DFT results

compound	system	functional	remark	mean length of the stretching bonds [Å]	Cartesian force constant between the bond's two atoms (along the bond) [eV/Å²]	share of the named motion in the band [%]
α-cristobalite SiO2(101) with 4.9 single silanols per nm²	band of the symmetric Si-O stretch of O bonded to C and Si (mixed with the skeletal bend at Si bonded to C and three O; one mode per cell) at the reacting site after the step O-H* + Si(nPr)(OMe)3 → O-Si(nPr)(OMe)2* + MeOH, 1.6 nm² cell	r2SCAN+rVV10	the product may have lower forms	1.644	23.3	36